Calculated properties

formula	space group	case	method	remark	work function φ [eV]	experiment
CoNiGeSi	Pmn2_1, No. 31	(010) slab, d_slab = 15.8 Å	PBE	-	4.7	-
MoAl5	P6322	(10-10) surface, 12.7 Å film	PBE	-	4.0	-
W2MoGe2Si4	Imm2, No. 44	(010) slab, d_slab = 4.9 Å	r2SCAN	-	4.8	-
Li2AgSn2	I41/amd	(001) surface, 5.0 Å film	PBEsol	-	3.4	-
rock-salt hafnium nitride	Fm-3m, No. 225	(001) slab, d_slab = 11.3 Å	PBE	-	2.2	HfN (Fm-3m): work function 3.7 eV
TiNbC2	R-3m	(11-20) surface, 7.7 Å film	PBE	-	3.9	-
scandium diboride	-	film, in (11-20) orientation,, ca. 11 Å thick, outermost scandium exchanged for zirconium	PBE	-	3.8	-
VCoSi	Pnma, No. 62	(100) slab, d_slab = 8.9 Å	PBE	-	4.8	-
TaNbC2	P4/mmm	(110) surface, 8.9 Å film	vdW-DF-cx	-	3.7	-
RuNiSi4	P4/mmm, No. 123	(101) slab, d_slab = 6.4 Å	PBEsol	-	5.1	-
iron monosilicide	-	film, in (10-10) orientation,, ca. 7 Å thick, outermost silicon exchanged for germanium	LDA	doubtful	4.6	-
L12 AuCu3	Pm-3m, No. 221	(111) slab, d_slab = 6.5 Å	PBEsol	-	5.0	-
Ni3Ge2	P-6m2	(11-20) surface, 3.9 Å film	PBEsol	-	4.8	-
TaN	P-62m	(10-10) surface, 12.0 Å film	PBEsol	-	4.4	TaN (phase not stated): work function 4.3 eV (film, approximate, gate metal)
MnP-type molybdenum monoarsenide	-	(001) slab, d_slab = 9.7 Å	PBE	-	3.5	-
ruthenium aluminide	-	film, in (110) orientation,, ca. 11 Å thick, outermost aluminum exchanged for silicon	r2SCAN+SOC	-	4.8	-